First-principles data

clean Si(001)-2×1, reaction SiH2Br2(g) → SiH2Br* + Br* (dissociative adsorption; the two halves go to the two atoms of one dimer) at whichever two nearby dimer atoms give the lowest path (bare Si and bare Si), 2.36 nm² cell by transition-state theory on rev-vdW-DF2//r2SCAN+rVV10 (remark: r2SCAN+rVV10 missed its lab check on barriers) -> log10[k(800 °C)/s⁻¹], starting from the adsorbed state 11.8, log10[k(1000 °C)/s⁻¹], starting from the adsorbed state 11.9